{"compound": "2H-AlN", "system": "vacancy-Y pair (V_N–Y_Al), charge +2, spin 1/2, about Cs symmetry, nucleus: Al with 3 N at 1.82 to 1.85 Å, with the most spin, mean of 2 alike", "method": "r2SCAN on HSE06 geometries", "²⁷Al quadrupolar coupling constant [MHz]": 21.4, "N↑ − N↓ in the atom's Voronoi cell [electrons]": 0.228}